First-principles data

With DD-r2SCAN, we obtain for a C–Si defect pair (C(O)–Si(Ga)) in monoclinic Ga2O3 (global-minimum configuration found for each charge state) (remark: not checked against measurements) a V_rel (q = -1, EF = VBM) of 3.6 Å^3, an Ω_rel for q = -1 with EF at the conduction-band minimum of -3.5 Å^3, a linear strain dependence of the formation energy under in-plane biaxial tension on (001), defect charge -1, Fermi level pinned at the valence band edge of -92 meV/% and a dE_f/dε (uniaxial stress ∥ [100], tensile ε > 0, q = -1, EF = E_VBM) of -62 meV/%.

With LAK on r2SCAN geometries, we obtain for an In atom (bonded to 4 O at 2.05 to 2.12 Å) in amorphous InZnO_x (In/Zn = 2/1) (pristine, quenched model 1) (remark: such values missed their lab check, which had only other elements; a learned potential made the glass) a ¹¹⁵In quadrupolar coupling constant C_Q of 189 MHz.

With B2GP-PLYP-D3(BJ)//ωB97X-D3(BJ), we obtain for the gas-phase dissociative electron attachment e⁻ + SFBr → SBr + F⁻ (remark: not checked against measurements) a thermodynamic threshold energy at 0 K of -0.03 eV.

With r2SCAN-D4//ωB97X-D3(BJ), we obtain for the gas-phase ion-pair formation e⁻ + AcOEt → CH3C(O)OCH2⁺ + CH3⁻ + e⁻ (parent molecule: ethyl acetate) (remark: not checked against measurements) a thermodynamic threshold energy at 0 K of 10.90 eV.

Calculations on a Zn atom (bonded to 4 O; 2.87 Å from the defect) at an O vacancy holding one H (charge -1; as H on metal; the missing O was bonded to 3 In and 1 Zn; nearest metals In at 1.7 Å, In at 2.3 Å, In at 2.5 Å, In at 2.5 Å and Zn at 3.5 Å) in amorphous InZnO_x (In/Zn = 1/1) with r²SCAN (remark: not checked against measurements; a learned potential made the glass; it may ionize in a larger cell; metals trap two of the electrons, and in HSE06 such forms are almost never as stable as charge +1; without the cell's charged background, about 0.2 eV higher per unit of positive charge; with the core hole its sign may differ) yield an initial-state zinc 1s core-electron binding energy minus its mean value in the film without defects of -0.10 eV and an initial-state Zn 1s core-level binding energy shift relative to the same atom in the defect-free structure of -0.07 eV.

Calculations on the gas-phase dissociative electron attachment e⁻ + WCl3 → WCl2 + Cl⁻ with CCSD(T)//ωB97X-D3(BJ) (remark: not checked against measurements; a ground state's spin is unsure) yield a thermodynamic threshold energy at 0 K of 0.85 eV.

Calculations on surface-bound CH3CNCH3 on aluminum-terminated θ-CuAl2(001) with rev-vdW-DF2 (remark: this method missed its lab check) yield a formation energy (gas-phase references: CH4, NH3, H2) of 2.17 eV.

Calculations on the aqueous equilibrium [CdF3(H2O)2]⁻ + F⁻ ⇌ [CdF4]²⁻ + 2 H2O with LC-ωPBE-D3(BJ)/SMD//B3LYP-D4 with no outer waters (remark: the same calculation in ωB97M-V/SMD missed its lab check; the method's mean absolute error on like measurements is 8.8 log units) yield a base-10 logarithm of the binding constant K at 25 °C of 8.7.

Calculations on an isolated Be⁰–Ca⁰ atom pair (lowest-lying state found, rV(r)/(Z_1Z_2) in atomic units) with scalar-relativistic r2SCAN (remark: not checked against measurements) yield a screening function at r = 0.7 Å of 0.0610, a screening function at r = 0.8 Å of 0.0454, a screening function at r = 0.9 Å of 0.0329, a screening function at r = 1 Å of 0.0238, a screening function at r = 1.1 Å of 0.0174 and a screening function at r = 1.2 Å of 0.0131.

With r2SCAN+rVV10, we obtain for anatase TiO2 with 2 Ga for Ti and 1 O vacancy in 16 formula units (lowest arrangement found, stress-free, space group P2/m, the ideal anatase cell's axes a ≤ b) (remark: this method missed its lab check; its symmetry isn't settled) a frequency of the soft mode polarized along a of 268 cm⁻¹, a b-axis soft-mode frequency of 238 cm⁻¹, a wavenumber of the soft transverse optical phonon polarised along c of 327 cm⁻¹, a soft-mode share of the a-axis lattice permittivity of 0.53, a relative weight of the soft mode in the phonon part of the permittivity (E ∥ b) of 0.53 and a soft-mode fraction of the ionic dielectric constant along c of 0.38.

Calculations on a C atom (bonded to H and 2 N) of intact adsorbed imidazole on Ru(0001), with a quarter layer of O in hcp hollows (2×2) (coverage 0.99 per nm²) with r2SCAN ΔSCF on r2SCAN+rVV10 geometries (remark: its lab check passed, but had no case like this) yield a BE(C 1s) relative to the Fermi edge with single-line experimental calibration of 286.00 eV.

With ωB97M-V//ωB97X-D3(BJ), we obtain for the gas-phase dissociative electron attachment e⁻ + WCl(NH2) → W(NH2) + Cl⁻ (remark: not checked against measurements; a ground state's spin is unsure) a thermodynamic threshold energy at 0 K of 0.92 eV.

Calculations on [Cu(C3H2O4)(OH)(H2O)2]⁻(aq) (square pyramidal, doublet, ligand bound by 2 carboxyl O; ligand, in any protonation state: malonate) with B3LYP-D4/C-PCM with no outer waters yield a highest harmonic vibrational frequency of 3842 cm⁻¹.

With r²SCAN, we obtain for the 15 non-hydroxyl O atoms (those within 4 Å of the defect) at interstitial H (charge -1; as a hydroxyl; nearest metals Zn at 2.5 Å, Zn at 2.5 Å, Zn at 2.5 Å, Ga at 3.2 Å and Ga at 3.2 Å) in amorphous InGaZnO_x (In/Ga/Zn molar ratio 1/2/1) (remark: not checked against measurements; a learned potential made the glass; metals trap two of the electrons, and in HSE06 such forms are almost never as stable as charge +1; includes a lasting rearrangement of the glass; without the cell's charged background, about 0.2 eV higher per unit of positive charge) a mean initial-state O 1s core-level shift (CLS) in binding energy vs. the same atoms without the defect of 0.14 eV.

With r2SCAN+rVV10 on rescaled r2SCAN geometries, we obtain for interstitial H (H(i)) in Ti2AlC in No. 194 (lowest-energy site, H referenced to gas-phase H2) (remark: not checked against measurements) a dissolution energy neglecting zero-point vibrations of -0.36 eV and an impurity solution energy after r2SCAN zero-point correction of -0.25 eV.

Calculations on RhO(CH2CHCHCH2)* on Rh(211) with rev-vdW-DF2 yield a shortest Rh(adsorbate)–Rh(surface) bond length of 2.59 Å, a closest C(ads)–Rh(surf) contact of 2.09 Å, a closest O(ads)–Rh(surf) contact of 2.00 Å, a d(Rh–C) in the adsorbate of 2.39 Å, a longest C–C bond in the adsorbed species of 1.49 Å and a d(Rh–O) in the adsorbate of 1.99 Å.

Calculations on an O atom (bonded to 3 In and 2 Ga at 1.92 to 2.54 Å) in InGaZnO4 (amorphous) (pristine, quenched model 2) with HSE06 on r2SCAN geometries (remark: such values missed their lab check; a learned potential made the glass; the sign means little, as η is near 1) yield a C_Q (e²qQ/h) of ¹⁷O of 2.48 MHz.

With TASK, we obtain for oxygen vacancy near the a-Al2O3/a-InGaZnO4 interface (3.9 Å deep in the a-InGaZnO4 layer measured from interface 2, bonded to 3 Ga and 1 Zn) (remark: one site in one model; shallow levels aren't counted; a lower structure may be missing) a charge state stable throughout the band gap of amorphous InGaZnO4 of 2 e.

With r2SCAN + spin-orbit coupling, we obtain for LuNiGa4 in No. 63 (structure optimized with r2SCAN, axes chosen so that b > c > a) a resistivity–mean free path product for transport along a, constant-λ approximation of 11.9 ×10⁻¹⁶ Ω m², a b-axis ρ₀λ figure of merit in the constant-mean-free-path approximation of 26.3 ×10⁻¹⁶ Ω m², a product of bulk resistivity and electron mean free path for current along c, with constant mean free path of 14.9 ×10⁻¹⁶ Ω m² and a ρ0λ from the directionally averaged conductivity in the constant-mean-free-path approximation of 15.8 ×10⁻¹⁶ Ω m².

With PBEsol on HSE06 geometries, we obtain for a N vacancy (V(N)) in beta-Si3N4 (charge -2, spin 1/2, on the N site with 3 Si at a mean 1.74 Å, about Cs symmetry, nucleus: N with 3 Si at 1.71 to 1.81 Å, 3.79 Å from the atom with the most spin, mean of 2 alike) an isotropic hyperfine parameter A_iso of ¹⁴N of 3.09 MHz, a ¹⁴N dipolar HFCC A_dip (A∥ = A_iso + 2A_dip) of 0.36 MHz, a ¹⁴N nuclear quadrupole coupling constant of -2.20 MHz and a local spin population from Voronoi analysis of 0.013 electrons.

With DD-PBE0, we obtain for a doubly H-occupied O vacancy in amorphous indium gallium zinc oxide (In:Ga:Zn = 4:1:1) (remark: a learned potential made the glass; not checked against measurements; in r2SCAN it would probably ionise first at some sites) a SD over sites of the lowest one-hop barrier, H moving among the metal atoms, q = 0 of 0.29 eV.

Calculations on the reaction C6H13S* + H2O → HexSH + OH* at a full inhibitor layer of hexanethiol (bound by HexSH → C6H13S* + ½ H2; 6.1 per nm²) on bare tungsten(110) (1.48 nm² slab cell, gas phase at 10 Pa) with transition-state theory on rev-vdW-DF2//r2SCAN+rVV10 (remark: r2SCAN+rVV10 missed its lab check on layers' densities and losses; a higher saddle may lie on the way; an unconfirmed saddle; includes a rearrangement of the surface; the reference surface relaxed to a lower form; the saddle may be that of another motion; with estimated vibrations) yield an Arrhenius Ea of the reaction from the adsorbed state at 250 °C of 0.91 eV and a log10 of the first-order rate constant for reaction of the adsorbed species, in s⁻¹, at 250 °C of 6.1.

With RPBE on PBEsol geometries, we obtain for Ag on Mo's site at the ⟨100⟩ edge dislocation in Mo in Im-3m (Burgers vector ⟨100⟩, line along ⟨011⟩, glide plane (011), one defect per 8.9 Å of line) (remark: the same calculation in r2SCAN missed its lab check in other metals) a dislocation binding energy Eb (Eb > 0 means attraction) of 1.34 eV.

With ωB97M-V//ωB97X-D3(BJ), we obtain for NH2⁻ loss from MoF3(NH2)⁻ to form MoF3 in the gas phase (remark: not checked against measurements) a reaction energy for dissociation at 0 K of 3.80 eV.